DFT results

formula	system	functional	remark	result
clean Si(111)-2×2 with adatoms	reaction BCl3(g) → BCl2* + Cl* (dissociative adsorption; BCl2 goes to the Si rest atom and Cl to the Si adatom) at an adatom and the nearest rest atom (bare Si and bare Si), 1.54 nm² cell	r2SCAN+rVV10	-	change in the cell's outward dipole (at the transition state, from the surface before the step) -0.40 e Å; Hirshfeld charge of the reacting B atom (at the transition state) 0.03 e; Hirshfeld charge of the reacting Cl atom (at the transition state) -0.08 e; change in the cell's outward dipole (with the products adsorbed, from the surface before the step) -0.10 e Å
α-cristobalite SiO2(101) slab terminated with F at an areal density of 4.9 nm⁻²	etch step (*O)2SiF2 + HF(g) + NH3(g) → (*O)SiF3 + *OH + NH3(g) (HF breaking the Si-O back bond, with NH3 as the proton's relay; once the site has reacted with 1 HF), 1.63 nm² cell	r2SCAN+rVV10	the saddle covers only a later part of the step	change in the cell's outward dipole (at the transition state, from the surface before the step) 0.54 e Å
(0001)-oriented β-Si3N4 covered by OH and NH species at respective areal densities of 6.0 and 6.0 per nm²	etch step (*N)SiF3 + HF(g) + H2O(g) → *NH + H2O(g) + SiF4(g) (HF breaking the last Si-N back bond, with H2O as the proton's relay; once the site has reacted with 2 HF), 1.50 nm² cell	r2SCAN+rVV10	the surface is metastable, as it has a lower form	change in the cell's outward dipole (after the step, with any gaseous product gone, from the surface before the step) 0.04 e Å